Task: estimate the PBEsol result for the rhombohedral Cu$_{4}$BaAs$_{2}$(10-10) surface (R-3m, rhombohedral) (film thickness 4.8 Å).
Answer: mean distance to the nearest neighbour 2.485 Å, distance between the film's outermost nuclei 3.953 Å and shortest distance between two atoms 2.285 Å

Q: What does r²SCAN give for the rhombohedral Cu$_{3}$Pt$_{3}$Ti$_{2}$(10-10) surface (R32, rhombohedral) (film thickness 6.1 Å)?
A: The mean distance to the nearest neighbour is 2.522 Å, the distance between the film's outermost nuclei is 4.339 Å and the shortest distance between two atoms is 2.447 Å.

Q: What does r²SCAN give for the tetragonal RuZr$_{2}$Ge$_{2}$(1 0 0) surface (P4/mbm, tetragonal) (film thickness 16.1 Å)?
A: The mean distance to the nearest neighbour is 2.612 Å, the distance between the film's outermost nuclei is 15.38 Å and the shortest distance between two atoms is 2.498 Å.

Q: What does r²SCAN give for the monoclinic Mo$_{2}$TiHfN$_{4}$(0 1 0) surface (C2/m, monoclinic) (film thickness 7.2 Å)?
A: The mean distance to the nearest neighbour is 2.075 Å, the distance between the film's outermost nuclei is 6.290 Å and the shortest distance between two atoms is 2.014 Å.

Q: What does r²SCAN give for the tetragonal In$_{5}$Pt(1 1 0) surface (I4/mcm, tetragonal) (film thickness 10.5 Å)?
A: The mean distance to the nearest neighbour is 2.826 Å, the distance between the film's outermost nuclei is 9.331 Å and the shortest distance between two atoms is 2.747 Å.

Q: What does PBEsol give for the rhombohedral PrKO$_{2}$(11-20) surface (R-3m, rhombohedral) (film thickness 3.6 Å)?
A: The mean distance to the nearest neighbour is 2.233 Å, the distance between the film's outermost nuclei is 2.069 Å and the shortest distance between two atoms is 2.115 Å.

Task: estimate the PBEsol result for a (100)-cut slab of PdRhLaP$_{2}$ (thickness: approx. 8 Å, indexing: ordered cell, substitution: Nd for outermost La).
Answer: mean distance to the nearest neighbour 2.475 Å, height between the outermost atoms 6.657 Å and distance from a replaced site to the nearest atom of the rest of the film 2.929 Å

Task: estimate the r²SCAN result for the trigonal Al$_{6}$Ni$_{3}$Pt(11-20) surface (P3m1, trigonal) (film thickness 8.1 Å).
Answer: mean distance to the nearest neighbour 2.414 Å, distance between the film's outermost nuclei 6.251 Å and shortest distance between two atoms 2.362 Å

Task: estimate the r²SCAN result for the orthorhombic SnTi$_{5}$(1 0 0) surface (Cmmm, orthorhombic) (film thickness 8.0 Å).
Answer: mean distance to the nearest neighbour 2.764 Å, distance between the film's outermost nuclei 6.482 Å and shortest distance between two atoms 2.722 Å

Task: estimate the PBEsol result for the orthorhombic CeSI(0 0 1) surface (Pbca, orthorhombic) (film thickness 7.4 Å).
Answer: mean distance to the nearest neighbour 2.789 Å, distance between the film's outermost nuclei 7.058 Å and shortest distance between two atoms 2.561 Å

Task: estimate the r²SCAN result for the hexagonal NiPtY(10-10) surface (P-62m, hexagonal) (film thickness 11.7 Å).
Answer: mean distance to the nearest neighbour 2.598 Å, distance between the film's outermost nuclei 10.37 Å and shortest distance between two atoms 2.552 Å

Q: What does r²SCAN give for the rhombohedral AuYO$_{2}$(10-10) surface (R-3m, rhombohedral) (film thickness 10.2 Å)?
A: The mean distance to the nearest neighbour is 2.035 Å, the distance between the film's outermost nuclei is 9.232 Å and the shortest distance between two atoms is 1.915 Å.

Q: What does r²SCAN give for the rhombohedral NiV$_{2}$TiSi$_{2}$(11-20) surface (R-3m, rhombohedral) (film thickness 5.5 Å) (remark: doubtful)?
A: The mean distance to the nearest neighbour is 2.370 Å, the distance between the film's outermost nuclei is 4.075 Å and the shortest distance between two atoms is 2.279 Å.

Q: What does r²SCAN give for the tetragonal Cu$_{3}$ScY$_{2}$(1 0 1) surface (P4/mmm, tetragonal) (film thickness 15.9 Å)?
A: The mean distance to the nearest neighbour is 2.811 Å, the distance between the film's outermost nuclei is 14.76 Å and the shortest distance between two atoms is 2.723 Å.

Task: estimate the HSE06 result for the trigonal K$_{6}$O$_{2}$Se(11-20) surface (P-31m, trigonal) (film thickness 10.3 Å).
Answer: mean distance to the nearest neighbour 2.598 Å, distance between the film's outermost nuclei 9.170 Å and shortest distance between two atoms 2.426 Å

Q: What does r²SCAN give for the orthorhombic NbTaTi$_{2}$O$_{8}$(0 1 0) surface (Immm, orthorhombic) (film thickness 9.9 Å)?
A: The mean distance to the nearest neighbour is 1.920 Å, the distance between the film's outermost nuclei is 9.055 Å and the shortest distance between two atoms is 1.827 Å.

Task: estimate the r²SCAN result for the (010) surface of RhZn2Ga (P21/m) (4.1 Å film).
Answer: mean distance to the nearest neighbour 2.510 Å, distance between the film's outermost nuclei 2.468 Å and shortest distance between two atoms 2.484 Å

Q: What does r²SCAN give for the orthorhombic InAg$_{2}$(0 0 1) surface (Pnma, orthorhombic) (film thickness 13.2 Å)?
A: The mean distance to the nearest neighbour is 2.899 Å, the distance between the film's outermost nuclei is 11.88 Å and the shortest distance between two atoms is 2.801 Å.

Task: estimate the r²SCAN result for the rhombohedral Ca$_{2}$NBr(11-20) surface (R-3m, rhombohedral) (film thickness 7.3 Å).
Answer: mean distance to the nearest neighbour 2.459 Å, distance between the film's outermost nuclei 6.204 Å and shortest distance between two atoms 2.241 Å

Q: What does HSE06 give for the orthorhombic TaScO$_{4}$(1 0 0) surface (Pmn2$_{1}$, orthorhombic) (film thickness 7.8 Å)?
A: The mean distance to the nearest neighbour is 1.878 Å, the distance between the film's outermost nuclei is 6.296 Å and the shortest distance between two atoms is 1.825 Å.

Q: What does PBEsol give for a (100)-cut slab of Al$_{2}$PdTi$_{3}$ (thickness ≈ 10 Å, indexed as {110} in the underlying tetragonal cell, Ga substituted for the outermost Al)?
A: The mean distance to the nearest neighbour is 2.646 Å, the height between the outermost atoms is 7.585 Å and the distance from a replaced site to the nearest atom of the rest of the film is 2.662 Å.

Task: estimate the r²SCAN result for the trigonal Pd$_{2}$LaCaAs$_{2}$(11-20) surface (P-3m1, trigonal) (film thickness 4.3 Å).
Answer: mean distance to the nearest neighbour 2.605 Å, distance between the film's outermost nuclei 2.228 Å and shortest distance between two atoms 2.446 Å

Task: estimate the r²SCAN result for the orthorhombic Cu$_{2}$MgSiS$_{2}$Se$_{2}$(1 1 0) surface (Fmm2, orthorhombic) (film thickness 5.5 Å).
Answer: mean distance to the nearest neighbour 2.225 Å, distance between the film's outermost nuclei 6.817 Å and shortest distance between two atoms 2.066 Å

Task: estimate the HSE06+D3 result for an isolated sheet of orthorhombic In$_{2}$S$_{3}$ (Cmc2$_{1}$, orthorhombic) (layer number N = 1).
Answer: mean distance to the nearest neighbour 2.472 Å, height between the outermost atoms 7.124 Å, lattice constant a 3.924 Å and lattice constant b 6.376 Å